Simulation summary

Compound  Symmetry  System  Method  ΔM_tot per vacancy [μB]
Al₂Hg₃Se₆  R3  neutral Se-site vacancy (VSe)  DFT-r2SCAN  0.00
GeSiTe₃  P-31m  neutral Te-site vacancy (VTe)  r²SCAN+D4  0.00